compound	space group	functional	remark	result
BaPt₅	P6/mmm	HSE06	-	net magnetization 0.00 μ_B/atom
Sr₃Bi₂O	Pbam	r2SCAN+rVV10, with faces that a learned potential relaxed and DFT didn't	-	formation energy of a 5 nm nanoparticle from MLIP-relaxed slabs (no DFT relaxation) -1.483 eV atom⁻¹
antiperovskite Mn₃ZnN(100) surface	Pm3̄m	r2SCAN	-	specific surface energy 1.34 J/m^2
Nd₆Pd₁₃Zn₄	Im3̄m	r2SCAN	4f moments left out	net magnetization 0.00 μ_B/atom
Pd48GaP15	Cm	r2SCAN	-	formation enthalpy -0.51 eV atom⁻¹
Lu2CdSe4	Fd-3m	r2SCAN	-	net magnetization 0.00 μ_B/atom
La₄RhTe₃	P2/c	r2SCAN+rVV10	the magnetic order is undecided	net magnetization 0.12 μ_B/atom
InZr3N2	P63/mmc	PBEsol	-	mass per unit volume 7.56 g/cm3; formation energy with respect to competing phases 28 meV per atom; density of states at the Fermi energy 0.55 per eV per atom
Mn7F16	R-3	r2SCAN+U	-	net magnetization 0.00 μ_B/atom
Al16Sn7VO32	Cm	r2SCAN	-	K0 71 GPa
Hg3Cd8CrTe12	P1	r2SCANh	-	calculated Eg 0.73 eV
Ba2GeAs2	P21/c	r2SCAN	-	net magnetization 0.00 μ_B/atom